First-principles data

AgIn5Ni2Pd2 (space group P3m1, No. 156) by MACE-MPA-0 (machine-learned potential) (remark: without LO-TO splitting) => highest optical phonon frequency at Γ 180 cm^-1
AsGaIn2Sb2 (space group I-4m2, No. 119) by GGA-PBEsol (remark: without LO-TO splitting) => highest optical phonon frequency at Γ 209 cm^-1
Au2InMg4 (space group R-3m, No. 166) by GGA-PBEsol (remark: without LO-TO splitting) => highest optical phonon frequency at Γ 271 cm^-1
RhTa8 (space group I4/mmm, No. 139) by PET-OMat-S (machine-learned potential) (remark: without LO-TO splitting) => highest optical phonon frequency at Γ 162 cm^-1